1. Zn-doped polar orthorhombic Hf0.5Zr0.5O2 (Pca2₁) with Zn on 3.12% of cation sites and charge-compensating vacancies on 1.56% of O sites, σ = 0, Zr16Hf15ZnO63 SQS (one configuration), homogeneous P reversal through P4_2/nmc: DFT-LDA (remark: the same calculation in r2SCAN+rVV10 missed its lab check; real films switch at far lower fields) intrinsic coercive field from the path's steepest slope (forward) 10.5 MV/cm, intrinsic coercive field from the path's steepest slope (backward) 9.4 MV/cm
2. amorphous In-Ga-Zn oxide (In:Ga:Zn = 1:1:2), In atom (neighbours O at 2.14, 2.14, 2.15, 2.16, 2.33 and 2.35 Å; nearest metal In at 3.17 Å; 2.94 Å from the defect) at interstitial H (charge 0; as H on metal; nearest metals Zn at 1.8 Å, Ga at 2.7 Å, Zn at 2.9 Å, In at 2.9 Å and In at 3.2 Å): r²SCAN (remark: a learned potential made the glass; the structure isn't a minimum in HSE06; this form is never the stable one in HSE06) net s spin on the atom (in its PAW sphere) -0.001 electrons, net p spin on the atom (in its PAW sphere) -0.002 electrons, net d spin on the atom (in its PAW sphere) -0.001 electrons
3. isolated slab with 8 metal-atom layers built from bulk ferroelectric Pca21 Hf0.5Zr0.5O2 in the (011) orientation, c-axis polarization, alternating hafnium and zirconium planes, uptake of 2 H2O per face, negative face gaining 1 H⁺ from the positive face, both per 37 Å² cell: r2SCAN+rVV10 (remark: not checked against measurements) effective coordination number in cation layer 1 (counted from the polarization's positive face) 5.6, effective coordination number in cation layer 2 (counted from the polarization's positive face) 6.9, effective coordination number in cation layer 3 (counted from the polarization's positive face) 6.8, effective coordination number in cation layer 4 (counted from the polarization's positive face) 6.8, effective coordination number in cation layer 5 (counted from the polarization's positive face) 6.8, effective coordination number in cation layer 6 (counted from the polarization's positive face) 6.7
4. Ge + Nb system (two neutral atoms in free space), most stable electronic state found, E = 0 for the dissociated atoms: scalar-relativistic CCSD(T) (remark: not checked against measurements) interaction energy (0.9 Å apart) 232.5 eV, interaction energy (1 Å apart) 150.0 eV, interaction energy (1.1 Å apart) 97.41 eV, interaction energy (1.2 Å apart) 63.02 eV, interaction energy (1.3 Å apart) 40.40 eV, interaction energy (1.4 Å apart) 25.53 eV